trigonal MgGeTeO6 (space group P-31c, no. 163), neutral Te-site vacancy (VTe), Te-rich; r²SCAN; formation energy 11.08 eV
monoclinic AuO (space group C2/m, no. 12); r2SCAN+rVV10; mean atomic volume 14.9 Å^3/atom
GaP (space group F-43m), As migration by the interstitial mechanism, zinc-blende, charge -1; r²SCAN; three-dimensional migration energy 1.06 eV
rutile GeO2 (space group P4_2/mnm, no. 136), complex formed by a Ge-site vacancy and a Sb substitutional on Ge (VGe–SbGe); r²SCAN; lowest energy found at a separation of 4.41 Å relative to the nearest-neighbor pair (charge state -3) 0.84 eV
triclinic BaAg2VSe3S (1-11) surface (space group P1, no. 1), Se termination above Se and BaAg2V; r2SCAN+rVV10; electron work function 5.12 eV
SiGe, Br migration by the interstitial mechanism, ordered zinc-blende, charge +1; HSE (remark: At the highest saddle the closed shell isn't the lowest electronic state; not checked against measurements); three-dimensional diffusion barrier 1.99 eV
tetragonal YCo2Ge2 (101) surface (space group I4/mmm, no. 139), half a layer of Y termination above Co; r²SCAN; electron work function 3.47 eV
tetragonal ThRh4B4 (101) surface (space group P4_2/nmc, no. 137), half a layer of Th2B2 termination above Rh; r²SCAN; electron work function 3.53 eV
cubic Pd3In (100) surface (space group Pm-3m, no. 221), PdIn termination above 2 Pd and, on the other side, 2 Pd termination above PdIn; r²SCAN; average surface formation energy 1.43 J/m²; directionally averaged mean tensile surface stress f 1.9 N/m
cubic Mg3BiN (space group Pm-3m, no. 221), N interstitial (N_i), growth conditions giving the lowest defect formation energy; r2SCAN with HSE06 band edges; energy of defect formation with the Fermi level at the gap centre 2.57 eV
monoclinic Ca3AlN3 (space group P2_1/c, no. 14), Mg substitutional on Al (MgAl); HSE; acceptor ionization energy (0/-1) 0.62 eV; E_CBM - E(0/-1) 3.02 eV
Sr0.1Ba0.9WO4 (space group I41/a), random alloy; r²SCAN; avg. NN spacing (Sr–O) 2.66 angstrom; avg. NN spacing (Ba–O) 2.76 angstrom
trigonal Y2ScN3 (space group P-3m1, no. 164), Ho substitutional on Y (HoY), growth conditions giving the lowest defect formation energy; r2SCAN with HSE06 band edges; formation energy (charge 0, Fermi level at VBM) 0.05 eV
monoclinic C3H12Li2N6O7S (001) surface (space group C2/c, no. 15), half a layer of H termination above half a layer of H, HON, H, N, Li, H2O, C3O3N2S, H2O, Li, N, H, HON and 2 H; r2SCAN+rVV10; direction-averaged surface stress (tensile positive) -0.1 N/m
hexagonal Ba3Sr3Sb2N2 (space group P6_3/mmc, no. 194), N-site vacancy (VN); r2SCAN+rVV10 with HSE06 band edges (remark: further charges may be stable); ZPL position for hole capture by a center of charge +1 1.08 eV; Franck–Condon shift for hole capture at charge +1 0.21 eV; average phonon energy for hole capture in charge state +1 27 meV; lower bound on the HR factor for hole capture at charge +1 7.7; classical energy barrier for hole capture by multiphonon emission at charge +1 0.90 eV; free-to-bound emission peak (radiative hole capture, initial q = +1) 0.87 eV
triclinic ordered Ga1.75Al0.25O3 (space group P-1, no. 2), Cl substitutional on O (ClO), 2i site at (0.2, 0.47, 0.7); HSE; E(+1/0) - E_VBM 4.34 eV; donor ionization energy (+1/0) 0.04 eV
As2Se2S (space group C2/m), (100) surface, ending in Se over As; r2SCAN+rVV10; surface energy γ 0.20 J/m²
V0.75Rh0.25O2 (space group Pmma, no. 51), substitutionally disordered alloy; r2SCAN+U (remark: The cell didn't keep the structure that is given, since the atoms of one kind of site moved 0.17 Å together, so its values are those of a distorted form); enthalpy of formation -2.10 eV per atom
chalcopyrite Ga0.5Al0.5As, Al interstitial (Al_i); r2SCAN with HSE06 band edges (remark: further charges may be stable); number of unpaired electrons (q = +3) 0.00; number of unpaired electrons (q = +2) 1; number of unpaired electrons (q = +1) 0.00
tetragonal ScGeSe (101) surface (space group P4/nmm, no. 129), Se termination above Ge; r²SCAN; electron work function 4.67 eV
tetragonal ordered Hf0.75Ti0.25O2 (space group I-42m, no. 121), Al substitutional on Ti (AlTi); DD-RSH-CAM; E(+3/+1) - E_VBM 1.59 eV; E_CBM - E(+3/+1) 4.68 eV; E(+1/-1) - E_VBM 1.72 eV; E_CBM - E(+1/-1) 4.56 eV
monoclinic ordered Hf0.5Zr0.5O2 (space group Pc, no. 7), complex formed by an Y substitutional on Zr and a Sc substitutional on Hf (YZr–ScHf), ordered alloy phase; r²SCAN; E(0/-2) - E_VBM 0.19 eV
hexagonal SiC (space group P6_3mc, no. 186), migration of the S interstitial, 4H, 2+ charge state, unpaired electrons: 2; HSE (remark: The search reached its limit of time before it had tried every likely hop, so a lower path is likelier than usual; In r2SCAN, with 0 unpaired electrons, a form that isn't compact lies up to 1.0 eV below the one that the barrier counts from; In r2SCAN, in the spin of this record, a form with the displaced host atom further from the guest, or the host further rearranged, lies up to 0.4 eV below the lowest compact form; If the spin changes on the way, to 0 unpaired electrons, the barrier in r2SCAN could be as low as 2.37 eV; If the spin changes on the way, to 0 unpaired electrons, the barrier in HSE06 could be as low as 2.30 eV); migration energy barrier Em parallel to the (0 0 1) plane 2.81 eV
tetragonal Li2CN2 (space group I4/mmm, no. 139), S substitutional on N (SN), growth conditions giving the lowest defect formation energy; r2SCAN with HSE06 band edges; formation energy (charge +1, Fermi level at VBM) 1.48 eV; formation energy (charge 0, Fermi level at VBM) 4.27 eV; formation energy (charge -1, Fermi level at VBM) 7.37 eV
alpha-CoSn3 (100) surface, 2 Sn termination above Co; r²SCAN; Co magnetic moment (topmost sites, within atomic spheres) 1.45 μ_B
trirutile-type Bi2MgO6 (110) surface, 3 O termination above Bi4Mg2O6, from the bulk band edges; HSE; conduction band minimum below the vacuum level 7.87 eV
ZnBeSi2N4 (space group I-4), (110) surface, ending in ZnSiN2 over N, from the bulk band edges; r²SCAN; ionisation energy 6.19 eV
monoclinic SnSiSe3 (space group P2_1/c, no. 14), N substitutional on Se (NSe), 4e site, x = 0.51, y = 0.72, z = 0.81, in the growth limit that most favours the defect; r2SCAN+rVV10 with HSE06 band edges (remark: further charges may be stable); energy of defect formation with the Fermi level at the gap centre 1.56 eV
tetragonal Sr2FeSbO6 (100) surface (space group I4/m, no. 87), 2 O termination above Sr2FeSbO2; r2SCAN+U; O surface-atom displacement along the outward normal, referenced to the slab center -0.12 angstrom
K-phase YSiO2N (110) surface (space group C2/c, no. 15), N termination above Si, from the bulk band edges; r²SCAN; ionisation energy 6.02 eV
α-YSF (space group P4/nmm, no. 129), Mg substitutional on Y (MgY); r2SCAN with HSE06 band edges (remark: further charges may be stable); zero-phonon line for electron capture in charge state 0 1.76 eV; relaxation energy E_rel (electron capture, initial charge 0) 0.70 eV; mean phonon energy ħω for electron capture at q = 0 27 meV; lower-bound Huang-Rhys factor for capture of an electron by the defect with charge 0 26.0; classical electron capture barrier for charge state 0 0.40 eV; PL band maximum ħω_max for radiative capture of a CBM electron in charge state 0 1.06 eV
LiNbF6 (space group R-3), (2-1-16) surface, ending in half a plane of F over F, 2 F, LiNb, half a plane of F and F; r²SCAN; surface energy γ 0.21 J/m²